According to r2SCAN, BaPbSi₂O₆ [Cmcm, orthorhombic] has a shear modulus μ of 37.3 GPa, a modulus of elasticity of 94.6 GPa, a ν of 0.27, a mass density of 5.26 g/cm³, a K of 66.7 GPa and an A^U of 1.4.
At the r2SCAN level, CoPt₈ [I4/mmm, tetragonal] shows a shear modulus μ of 86.7 GPa, a modulus of elasticity of 234 GPa, a ν of 0.35, a mass density of 20 g/cm³, a K of 260 GPa and an A^U of 0.36.
At the r2SCAN level, Cu₅Au₅Al₂ [C2/m, monoclinic] shows a shear modulus μ of 33.9 GPa, a modulus of elasticity of 94.7 GPa, a ν of 0.39, a mass density of 12.9 g/cm³, a K of 150 GPa and an A^U of 2.0.
According to r2SCAN, Hf₂MnPt [P4/mmm, tetragonal] has a shear modulus μ of 72.9 GPa, a modulus of elasticity of 194 GPa, a ν of 0.33, a mass density of 15 g/cm³, a K of 187 GPa and an A^U of 0.08.
According to r²SCAN+rVV10, BTe [R3̄m, rhombohedral] has a shear modulus μ of 33.6 GPa, a modulus of elasticity of 79.3 GPa, a ν of 0.18, a mass density of 5.54 g/cm³, a K of 27.0 GPa and an A^U of 6.2.
According to r2SCAN, SmOs₂ [P6₃/mmc, hexagonal] has a shear modulus μ of 43.1 GPa, a modulus of elasticity of 121 GPa, a ν of 0.41, a mass density of 16 g/cm³, a K of 215 GPa and an A^U of 0.45.
At the r2SCAN level, Li₃AuO₃ [P4₂/mnm, tetragonal] shows a shear modulus μ of 35.4 GPa, a modulus of elasticity of 93.0 GPa, a ν of 0.31, a mass density of 5.98 g/cm³, a K of 82.2 GPa and an A^U of 0.20. Measurements on Li3AuO3 (P42/mnm) find a density of 5.93 g/cm³ (powder, from unit cell).
According to r2SCAN, Rh₃Zn₂Si₂ [R3̄m, rhombohedral] has a shear modulus μ of 57.3 GPa, a modulus of elasticity of 155 GPa, a ν of 0.35, a mass density of 8.37 g/cm³, a K of 175 GPa and an A^U of 0.19.